DFT results

formula, space group, case, theory, surface energy [J m-2]
orthorhombic Tl5Nb2S4Br9, "Immm, #71", (101) surface plane, r2SCAN+rVV10, 0.2